Crystal, System, Functional, Remark, Result
(101)-oriented α-cristobalite SiO₂ with single ≡Si–OH groups at a surface concentration of 4.9 nm⁻², "reaction O-[C3H9Si]* + MoCl5 → O-MoCl4* + [C3H9Si]Cl at a full inhibitor layer of (dimethylamino)trimethylsilane (bound by SiMe3(NMe2) + H* → SiC3H9* + C2H7N; 2.5 per nm²), surface cell area 1.63 nm²", rev-vdW-DF2//r2SCAN+rVV10, not checked against measurements; a higher saddle may lie on the way, TS energy relative to separated reactants 2.77 eV; activation barrier from the adsorbed state 3.20 eV
clean (100) surface of TiN, "reaction Mo(CO)6 → Mo(CO)5* + CO* at a full inhibitor layer of 1,3-dimethylimidazol-2-ylidene (bound by IMe → C5H7N2* + ½ H2; 3.4 per nm²), less one molecule per cell,, 1.78 nm² supercell, gas pressure 10 Pa", transition-state theory on rev-vdW-DF2//r2SCAN+rVV10, "not checked against measurements; from a constrained structure, not a true saddle; the product can fall back, so it assumes a further step that takes 1 s; with estimated vibrations", "log10 of net reaction events per site per second at 150 °C, disregarding competing reactions -9.2; log10 of net reaction events per site per second at 250 °C, disregarding competing reactions -10.5; log10 of net reaction events per site per second at 350 °C, disregarding competing reactions -11.3"
clean W(110), "reaction Ta(NtBu)(NMe2)3 → Ta(NtBu)(NMe2)2* + NMe2* (Ta(NtBu)(NMe2)3 = (tert-butylimido)tris(dimethylamido)tantalum) at a full inhibitor layer of butanethiol (bound by BuSH → C4H9S* + ½ H2; 6.1 per nm²), 1.48 nm² supercell, gas pressure 10 Pa", transition-state theory on r2SCAN+rVV10, "not checked against measurements; from a constrained structure, not a true saddle; the final products' energy is unknown; with estimated vibrations", "log10 of net reaction events per site per second at 150 °C, disregarding competing reactions -106.8; log10 of net reaction events per site per second at 250 °C, disregarding competing reactions -87.7; log10 of net reaction events per site per second at 350 °C, disregarding competing reactions -74.7"
adsorbate-free (010) face of NiSi (Miller indices referred to the Pnma cell with b shortest), "reaction Hf(NMe2)4 → C8H23HfN4* + H* (by C-H scission; Hf(NMe2)4 = tetrakis(dimethylamido)hafnium), surface cell area 1.13 nm²", r2SCAN+rVV10, not checked against measurements; the slab has a lower form, ΔE_rxn (separated reactants → adsorbed products) -2.90 eV
"Si(100)-(2×1), with one Cl on each dimer atom", "reaction Cl* + Si3H8 → SiH3* + SiH2(SiH3)Cl, 1.18 nm² cell, gas at 10 Pa", transition-state theory on optB88-vdW//r2SCAN+rVV10, r2SCAN+rVV10 missed its lab check on sticking probabilities; a higher saddle may lie on the way; a lower path may exist; other bonds change too; the saddle covers only part of the step, "common logarithm of the forward reaction rate coefficient (per second, from the adsorbed state) at 250 °C -5.2"
clean Ru(0001), "reaction Hf(MeCp)2Me2 → Hf(MeCp)Me2* + MeCp* (Hf(MeCp)2Me2 = dimethylbis(methylcyclopentadienyl)hafnium) at a full inhibitor layer of aniline (bound by aniline → C6H6N* + ½ H2; 1.9 per nm²), less one molecule per cell,, surface cell area 1.57 nm²", r2SCAN+rVV10, not checked against measurements; other bonds change too, ΔE_rxn (separated reactants → adsorbed products) -2.48 eV
OH-terminated amorphous Al₂O₃ (7.2 OH nm⁻²), "reaction O-H* + MoO2(acac)2 → O-MoO2(acac)* + Hacac (MoO2(acac)2 = bis(acetylacetonato)dioxomolybdenum) at a full inhibitor layer of bis(dimethylamino)dimethylsilane (bound by SiMe2(NMe2)2 + H* → SiC4H12N* + C2H7N; 1.8 per nm²), less one molecule per cell,, 1.11 nm² supercell, gas pressure 10 Pa", transition-state theory on optB88-vdW//r2SCAN+rVV10, not checked against measurements; one patch of a glass that a learned potential made; the slab has a lower form; with estimated vibrations, kB T² d ln k_des/dT for the gaseous product at 250 °C 0.84 eV; decadic logarithm of the rate constant for release of the gaseous product from the surface in s⁻¹ at 250 °C 9.9
clean Cu(110), "reaction MoO2Cl2 → MoO2Cl* + Cl* at a full inhibitor layer of aniline (bound by aniline → C6H6N* + ½ H2; 3.7 per nm²), less one molecule per cell,, surface cell area 1.08 nm²", optB88-vdW//r2SCAN+rVV10, not checked against measurements, ΔE_rxn (separated reactants → adsorbed products) -2.51 eV
"amorphous WO3 with 4.1 OH per nm² (a model of tungsten's native oxide), carrying the product of Mo(PhEt)2 → Mo(PhEt)* + PhEt", "reaction Mo(PhEt)* + H2 → MoH(PhEt)* + H* (with that H on an atom that held the fragment), surface cell area 1.46 nm²", r2SCAN+rVV10, one patch of a glass that a learned potential made; the path runs on past a lower product; the precursor's own reaction is doubtful, length of the new H-O bond in the product 0.98 angstrom; length of the new Mo-H bond in the product 1.67 angstrom
"HfO₂(1̄11) (monoclinic, hydroxylated, terminal OH 2.3/nm², bridging OH 2.3/nm²)", "tricarbonyl(trimethylenemethane)ruthenium adsorbed, surface cell area 1.31 nm²", transition-state theory on r2SCAN+rVV10, not checked against measurements, Arrhenius E_des for intact molecular desorption at 250 °C 0.85 eV; log10 of the prefactor of molecular desorption in s⁻¹ at 250 °C 17.8; log10 of the molecular desorption rate constant in s⁻¹ at 150 °C 7.7; log10 of the molecular desorption rate constant in s⁻¹ at 250 °C 9.6; log10 of the molecular desorption rate constant in s⁻¹ at 350 °C 10.9; log10 of the molecular desorption rate constant in s⁻¹ at 450 °C 11.9
clean Co(0001), "H2O adsorbed on a full inhibitor layer of 3-hexyne (bound by hexyne → C6H9* + ½ H2; 3.4 per nm²), surface cell area 1.47 nm²", transition-state theory on rev-vdW-DF2//r2SCAN+rVV10, r2SCAN+rVV10 missed its lab check on layers' densities and losses, Arrhenius E_des for intact molecular desorption at 250 °C 0.08 eV; log10 of the molecular desorption rate constant in s⁻¹ at 150 °C 12.6; log10 of the molecular desorption rate constant in s⁻¹ at 250 °C 12.8; log10 of the molecular desorption rate constant in s⁻¹ at 350 °C 12.9; log10 of the molecular desorption rate constant in s⁻¹ at 450 °C 12.9
"β-Si3N4(0001) with 6.0 OH and 6.0 NH per nm², carrying the product of O-H* + Mo(NMe2)4 → O-Mo(NMe2)3* + HNMe2", "reaction Mo(NMe2)3* + H2 → MoH(NMe2)2* + HNMe2, surface cell area 1.50 nm²", HSE06-D3(BJ)//r2SCAN+rVV10, not checked against measurements; a bond of the adsorbed molecule is much longer than in the gas; the precursor's own reaction is doubtful; the slab has a lower form, activation barrier from the adsorbed state 0.92 eV